Relaxed structures from a DFT study of these cases:
- a regular Si-Si bond with added H and OH near the interface of SiO2 on Si(001)
- a regular Si-Si bond near the interface of SiO2 on Si(001)

They can include metastable forms and reference structures, such as a clean host or a free molecule. Learned potentials proposed many of the starting structures, and made any amorphous part.

A periodic cell (H8O87Si166), relaxed in r2SCAN:
261
Lattice="12.1738 0 0 0 12.1738 0 -0.3008 0.1299 29.8115" pbc="T T T"
O 5.826 6.07 0.128
Si 9.408 11.245 0.128
O 3.783 1.367 0.191
Si 2.528 8.958 0.377
O 10.388 9.988 0.391
Si 2.227 0.921 0.507
Si 7.295 6.659 0.64
Si 11.843 7.59 0.581
Si 7.129 10.581 0.62
Si 5.265 1.892 0.67
Si 11.886 3.879 0.708
Si 4.37 5.533 0.688
Si 9.522 3.227 0.809
O 9.977 0.181 1.147
Si 2.312 10.978 1.649
Si 10.902 9.342 1.833
Si 6.101 0.076 1.915
Si 1.093 2.419 1.935
Si 8.394 4.975 1.905
Si 3.493 7.352 1.861
Si 7.16 8.607 1.944
Si 12.116 5.822 1.997
Si 4.795 3.704 2.057
Si 9.659 1.387 2.218
Si 0.482 10.386 3.106
Si 4.154 11.558 3.131
Si 2.897 3.121 3.309
Si 6.643 4.3 3.348
Si 10.205 5.549 3.328
Si 1.747 6.638 3.286
Si 5.301 8.019 3.264
Si 9.039 9.073 3.291
Si 7.79 0.695 3.421
Si 11.562 1.803 3.454
Si 1.093 8.552 4.538
Si 3.526 1.21 4.556
Si 5.984 6.171 4.625
Si 4.721 9.813 4.634
Si 8.436 10.952 4.636
Si 10.851 3.7 4.678
Si 2.361 4.905 4.722
Si 9.631 7.329 4.731
Si 12.101 12.091 4.68
Si 7.192 2.503 4.756
Si 1.75 0.594 5.997
Si 5.321 1.843 5.999
Si 0.501 4.313 6.035
Si 4.197 5.521 6.032
Si 7.786 6.731 6.045
Si 11.493 7.965 6.006
Si 2.9 9.158 5.971
Si 6.585 10.37 5.991
Si 10.245 11.552 6.026
Si 9.046 3.077 6.065
Si 1.117 2.449 7.347
Si 9.653 1.227 7.379
Si 4.764 3.672 7.378
Si 8.413 4.903 7.407
Si 12.085 6.138 7.386
Si 3.551 7.351 7.367
Si 7.187 8.559 7.394
Si 10.854 9.753 7.405
Si 2.332 10.965 7.378
Si 5.978 12.2 7.359
Si 7.809 0.639 8.723
Si 11.474 1.856 8.733
Si 2.934 3.074 8.725
Si 10.254 5.522 8.744
Si 1.737 6.726 8.742
Si 4.158 11.577 8.731
Si 6.585 4.272 8.755
Si 5.371 7.941 8.757
Si 9.021 9.145 8.764
Si 0.505 10.39 8.752
Si -0.096 0.052 10.111
Si 3.544 1.246 10.083
Si 7.22 2.458 10.109
Si 10.88 3.691 10.101
Si 2.353 4.895 10.104
Si 5.97 6.096 10.126
Si 9.62 7.307 10.131
Si 1.105 8.548 10.09
Si 4.769 9.77 10.108
Si 8.416 10.998 10.095
Si 5.375 1.846 11.44
Si 2.931 9.142 11.438
Si 1.728 0.661 11.476
Si 9.047 3.103 11.466
Si 0.549 4.276 11.47
Si 4.151 5.495 11.514
Si 7.797 6.681 11.505
Si 11.461 7.926 11.459
Si 6.593 10.398 11.46
Si 10.24 11.625 11.454
Si 9.663 1.296 12.822
Si 4.792 3.639 12.845
Si -0.051 6.1 12.813
Si 7.173 8.551 12.79
Si 10.817 9.769 12.772
Si 2.315 10.964 12.769
Si 5.978 12.226 12.829
Si 1.168 2.483 12.892
Si 8.429 4.868 12.918
Si 3.514 7.35 12.85
Si 8.977 9.198 14.127
Si 0.486 10.328 14.098
Si 4.122 11.557 14.136
Si 7.813 0.75 14.165
Si 11.477 1.899 14.217
Si 10.339 5.511 14.194
Si 5.354 7.984 14.166
Si 3.036 3.013 14.285
Si 6.561 4.23 14.28
Si 1.722 6.699 14.254
Si 9.714 7.404 15.449
Si 8.354 11.068 15.444
Si -0.113 12.155 15.434
Si 5.959 6.171 15.493
Si 3.573 1.106 15.635
Si 10.901 3.706 15.645
Si 2.496 4.892 15.604
Si 1.04 8.55 15.569
Si 4.758 9.788 15.557
Si 7.136 2.398 15.753
Si 7.927 6.602 16.653
Si 10.264 11.436 16.734
Si 1.762 0.111 16.828
Si 2.819 9.358 16.835
Si 6.424 10.936 16.787
Si 8.867 3.563 16.908
Si 0.668 4.318 16.919
Si 11.247 8.464 16.908
Si 5.522 1.062 17.006
Si 4.294 5.579 17.03
O 8.27 5.075 17.139
O 10.716 9.956 17.276
O 2.309 10.827 17.342
O 0.376 5.784 17.569
H 4.79 4.355 17.728
H 10.017 0.152 17.901
O 7.828 7.637 17.912
O 1.263 0.777 18.23
O 1.022 3.363 18.2
O 3.062 8.429 18.18
O 6.864 10.17 18.186
O 11.371 7.85 18.421
O 9.191 3.129 18.458
Si 4.136 7.305 18.677
Si 11.716 6.335 18.836
Si 7.019 8.688 18.825
O 10.359 5.484 18.98
O 5.53 8.081 18.993
Si 1.575 2.116 19.064
Si 4.604 1.386 19.211
O 3.187 2.223 19.254
Si 9.65 4.18 19.615
O 4.333 12.064 19.821
O 5.623 2.185 20.193
O 0.451 6.253 20.153
O 3.704 6.722 20.156
O 7.846 8.832 20.203
O 0.78 2.014 20.474
O 10.747 3.445 20.509
O 8.407 4.7 20.481
H 2.157 11.031 20.629
O 6.058 5.745 20.831
O 8.014 1.529 21.064
H 2.362 7.952 21.1
O 8.686 11.193 21.097
Si 3.489 11.428 21.077
O 10.588 0.897 21.153
Si 11.524 2.229 21.2
Si 4.689 6.377 21.421
Si 6.561 2.071 21.506
Si 8.153 9.724 21.519
Si 9.098 0.474 21.643
Si 7.263 4.964 21.567
Si 0.527 6.86 21.647
O 4.263 10.144 21.686
O 1.676 7.987 21.774
O 11.266 7.513 21.989
O 6.731 3.547 22.145
O 3.375 0.383 22.236
O 5.048 7.728 22.216
O 6.773 9.8 22.346
O 3.989 5.279 22.375
O 9.293 9.106 22.462
O 5.889 1.1 22.624
Si 5.267 9.282 22.598
O 11.74 2.69 22.738
O 0.774 5.614 22.651
O 7.742 5.869 22.827
Si 4.376 1.171 23.225
O 3.93 2.719 23.197
Si 10.441 8.233 23.162
O 8.992 0.546 23.262
O 9.952 4.633 23.251
Si 3.874 4.26 23.631
Si 10.958 3.533 23.874
Si 8.935 5.71 23.912
O 9.703 7.121 24.101
O 11.489 9.104 24.061
Si 1.06 5.296 24.203
O 5.008 9.457 24.194
O 2.443 4.495 24.34
O 11.307 0.354 24.383
Si 9.816 0.948 24.585
O 4.329 0.499 24.706
O 5.034 4.544 24.73
O 10.024 2.549 24.761
O -0.119 4.319 24.778
O 1.768 12.18 24.852
O 1.115 6.679 25.019
O 4.919 7.083 25.197
O 8.4 5.163 25.338
Si 5.521 8.561 25.449
Si 0.284 0.137 25.483
O 7.153 8.548 25.498
Si 11.34 9.511 25.635
Si 3.126 0.162 25.741
O 9.726 9.66 25.724
O 9.068 0.383 25.886
Si 4.977 5.646 25.92
O -0.113 10.877 26.134
Si 1.15 7.432 26.449
O 2.397 8.476 26.448
Si 8.352 9.159 26.41
O 0.346 1.433 26.486
H 10.836 5.235 26.592
O -0.166 8.384 26.59
O 3.271 11.018 26.66
O 2.944 1.425 26.752
Si 7.724 4.913 26.791
O 3.687 5.33 26.819
O 6.3 5.667 26.84
O 10.847 6.178 26.771
O 4.917 9.079 26.864
O 7.715 10.525 27.024
O 7.38 3.361 27.071
Si 3.384 9.5 27.213
Si 8.367 12 27.22
Si 1.575 1.987 27.429
O 8.859 8 27.409
O 1.742 3.608 27.566
O 1.389 6.285 27.59
O 7.236 0.862 27.733
Si 2.452 5.066 27.816
Si 9.767 6.731 27.855
O 8.718 5.464 27.96
Si 7.24 2.366 28.339
O 9.438 11.864 28.422
O 1.242 1.264 28.846
O 3.071 9.399 28.806
H -0.158 4.284 29.124
O 5.857 2.514 29.183
H 7.681 7.206 29.231
O 10.531 7.187 29.205
H 6.049 10.483 29.186
O 8.52 2.675 29.282
O 3.047 5.152 29.318
O 0.754 8.428 29.79

A periodic cell (H8O87Si166), relaxed in HSE06:
261
Lattice="12.1738 0 0 0 12.1738 0 -0.3008 0.1299 29.8115" pbc="T T T"
O 1.058 8.295 0.019
O 3.798 1.35 0.239
O 5.843 6.072 0.169
Si 9.421 11.247 0.157
Si 2.532 8.955 0.4
O 10.406 10.003 0.436
Si 2.241 0.913 0.544
Si 11.845 7.593 0.617
Si 5.28 1.879 0.701
Si 4.383 5.534 0.705
Si 7.309 6.656 0.685
Si 7.147 10.576 0.654
Si 11.892 3.876 0.757
Si 9.53 3.234 0.853
O 9.973 0.197 1.164
Si 2.322 10.971 1.68
Si 6.111 0.066 1.948
Si 8.401 4.974 1.949
Si 3.501 7.348 1.881
Si 10.912 9.345 1.869
Si 1.102 2.412 1.969
Si 12.121 5.824 2.031
Si 7.17 8.606 1.979
Si 4.803 3.7 2.074
Si 9.662 1.387 2.248
Si 0.495 10.38 3.137
Si 4.163 11.55 3.156
Si 2.908 3.118 3.33
Si 1.757 6.634 3.309
Si 5.306 8.015 3.287
Si 9.048 9.069 3.321
Si 6.646 4.293 3.374
Si 10.213 5.547 3.361
Si 7.798 0.688 3.45
Si 11.57 1.794 3.479
Si 3.534 1.205 4.573
Si 5.989 6.167 4.644
Si 1.104 8.546 4.561
Si 10.86 3.693 4.698
Si 2.37 4.9 4.741
Si 4.727 9.807 4.657
Si 8.444 10.946 4.661
Si 12.108 12.084 4.705
Si 7.196 2.497 4.778
Si 9.638 7.326 4.759
Si 1.759 0.589 6.012
Si 5.326 1.836 6.015
Si 0.509 4.307 6.05
Si 4.205 5.516 6.049
Si 11.503 7.96 6.026
Si 2.908 9.152 5.99
Si 6.592 10.363 6.009
Si 10.252 11.545 6.045
Si 9.053 3.072 6.079
Si 7.791 6.726 6.062
Si 9.659 1.223 7.391
Si 1.124 2.443 7.358
Si 4.77 3.666 7.389
Si 8.419 4.898 7.418
Si 12.092 6.131 7.397
Si 3.558 7.345 7.38
Si 7.193 8.552 7.408
Si 10.861 9.747 7.42
Si 2.338 10.96 7.391
Si 5.983 12.194 7.371
Si 7.815 0.634 8.73
Si 11.48 1.851 8.738
Si 2.94 3.068 8.732
Si 4.164 11.571 8.74
Si 6.592 4.265 8.761
Si 10.261 5.516 8.751
Si 1.744 6.719 8.75
Si 5.378 7.934 8.767
Si 9.027 9.137 8.773
Si 0.512 10.386 8.761
Si -0.091 0.049 10.114
Si 3.55 1.24 10.086
Si 7.225 2.452 10.112
Si 10.886 3.686 10.104
Si 2.359 4.888 10.107
Si 5.976 6.087 10.13
Si 9.625 7.299 10.135
Si 1.11 8.542 10.092
Si 4.774 9.764 10.111
Si 8.422 10.992 10.097
Si 5.381 1.84 11.439
Si 2.936 9.135 11.435
Si 1.732 0.657 11.475
Si 9.052 3.097 11.464
Si 0.555 4.268 11.469
Si 4.157 5.487 11.512
Si 7.803 6.671 11.505
Si 11.467 7.919 11.457
Si 6.598 10.393 11.457
Si 10.245 11.621 11.452
Si 9.667 1.291 12.818
Si 4.795 3.632 12.841
Si -0.045 6.093 12.806
Si 3.519 7.342 12.841
Si 7.178 8.544 12.779
Si 10.823 9.764 12.763
Si 2.319 10.958 12.76
Si 5.985 12.221 12.823
Si 1.173 2.477 12.89
Si 8.433 4.857 12.915
Si 8.981 9.194 14.11
Si 0.492 10.319 14.086
Si 4.127 11.553 14.119
Si 7.817 0.746 14.158
Si 11.482 1.89 14.209
Si 10.345 5.501 14.182
Si 1.727 6.691 14.241
Si 5.36 7.977 14.15
Si 3.041 3.007 14.28
Si 6.564 4.22 14.274
Si 9.718 7.399 15.424
Si 8.361 11.062 15.428
Si -0.108 12.144 15.42
Si 5.963 6.165 15.476
Si 4.762 9.784 15.53
Si 3.578 1.095 15.62
Si 10.906 3.698 15.633
Si 2.498 4.889 15.593
Si 1.049 8.54 15.552
Si 7.134 2.389 15.746
Si 7.932 6.599 16.629
Si 10.273 11.42 16.718
Si 1.77 0.097 16.809
Si 2.831 9.35 16.813
Si 6.426 10.928 16.758
Si 8.867 3.561 16.89
Si 0.674 4.304 16.909
Si 11.253 8.449 16.882
Si 5.52 1.043 16.995
Si 4.301 5.572 17.01
O 8.276 5.073 17.105
O 10.726 9.94 17.247
O 2.32 10.815 17.316
O 0.377 5.759 17.572
H 4.793 4.344 17.701
H 10.028 0.127 17.89
O 7.837 7.638 17.883
O 1.274 0.759 18.211
O 1.045 3.337 18.171
O 3.086 8.418 18.151
O 6.86 10.16 18.154
O 9.178 3.132 18.441
O 11.367 7.831 18.39
Si 4.153 7.297 18.657
Si 11.71 6.324 18.824
Si 7.029 8.684 18.798
Si 1.583 2.095 19.047
O 10.357 5.473 18.976
O 5.548 8.065 18.97
Si 4.603 1.351 19.212
O 3.194 2.197 19.247
Si 9.647 4.169 19.603
O 4.317 12.041 19.837
O 0.435 6.258 20.146
O 3.725 6.719 20.138
O 5.636 2.135 20.186
O 7.856 8.843 20.173
O 0.776 1.998 20.449
O 10.743 3.416 20.479
O 8.416 4.688 20.484
H 2.146 11.023 20.67
O 6.077 5.751 20.833
O 8.018 1.504 21.092
H 2.362 7.945 21.069
O 8.698 11.18 21.116
Si 3.484 11.417 21.105
O 10.593 0.883 21.159
Si 11.526 2.215 21.183
Si 4.699 6.371 21.408
Si 6.561 2.049 21.508
Si 8.152 9.71 21.505
Si 7.269 4.949 21.564
Si 0.523 6.88 21.63
Si 9.109 0.458 21.663
O 1.662 8.016 21.722
O 4.255 10.136 21.716
O 11.267 7.524 21.986
O 6.722 3.533 22.119
O 5.035 7.716 22.22
O 3.382 0.375 22.26
O 4 5.26 22.345
O 6.768 9.777 22.32
O 9.277 9.079 22.453
O 5.888 1.099 22.641
O 0.794 5.647 22.64
Si 5.268 9.265 22.606
O 11.744 2.692 22.713
O 7.743 5.831 22.838
Si 4.379 1.17 23.244
O 3.933 2.715 23.207
Si 10.431 8.225 23.159
O 9.022 0.531 23.281
O 9.958 4.622 23.253
Si 3.882 4.261 23.613
Si 10.976 3.53 23.86
Si 8.94 5.69 23.917
O 9.701 7.103 24.09
O 11.468 9.101 24.061
Si 1.075 5.308 24.185
O 5.04 9.439 24.204
O 2.455 4.507 24.315
O 11.335 0.365 24.406
Si 9.841 0.949 24.6
O 4.332 0.507 24.729
O -0.099 4.324 24.748
O 5.04 4.56 24.707
O 10.05 2.548 24.756
O 1.782 12.175 24.885
O 1.137 6.678 25.018
O 4.92 7.086 25.231
O 8.422 5.151 25.352
Si 0.299 0.129 25.511
O 7.159 8.547 25.545
Si 5.532 8.558 25.475
Si 11.344 9.499 25.637
O 9.734 9.637 25.75
Si 3.138 0.163 25.769
O 9.101 0.392 25.909
Si 4.983 5.634 25.918
O -0.113 10.865 26.135
Si 1.174 7.426 26.447
Si 8.359 9.165 26.445
O 0.364 1.411 26.529
O 2.414 8.473 26.465
H 10.809 5.262 26.624
O -0.139 8.377 26.577
O 3.281 11.018 26.685
O 2.956 1.418 26.785
Si 7.736 4.912 26.802
O 3.704 5.286 26.818
O 6.308 5.648 26.83
O 10.845 6.198 26.82
O 4.922 9.088 26.882
O 7.734 10.543 27.035
O 7.399 3.365 27.105
Si 3.39 9.501 27.235
Si 8.395 12.01 27.241
Si 1.59 1.976 27.465
O 8.859 8.025 27.466
O 1.755 3.596 27.6
O 1.418 6.273 27.578
O 7.273 0.875 27.757
Si 2.473 5.054 27.824
Si 9.76 6.749 27.896
O 8.711 5.484 27.973
Si 7.26 2.372 28.373
O 9.453 11.854 28.45
O 3.067 9.398 28.826
O 1.263 1.26 28.883
O 5.876 2.493 29.216
H -0.151 4.271 29.173
O 10.527 7.19 29.248
H 6.07 10.476 29.221
O 8.528 2.698 29.321
O 3.074 5.167 29.32
H 7.703 7.196 29.28
